r²SCAN run on amorphous InGaZnO4 of low density (5.24 g/cm³), O atom (bonded to 1 In and 2 Ga; 3.72 Å from the defect) at interstitial H (charge -1; as a hydroxyl; nearest metals Zn at 2.5 Å, In at 2.5 Å, In at 2.6 Å, Zn at 2.6 Å and In at 3.6 Å) (remark: not checked against measurements; a learned potential made the glass; metals trap two of the electrons, and in HSE06 such forms are almost never as stable as charge +1; includes a lasting rearrangement of the glass; without the cell's charged background, about 0.2 eV higher per unit of positive charge; with the core hole its sign may differ) finished: initial-state O 1s core-level binding energy shift relative to the O average in the defect-free film = -0.49 eV, ΔE_B(O 1s, initial state) with respect to the same site in the defect-free cell = 0.11 eV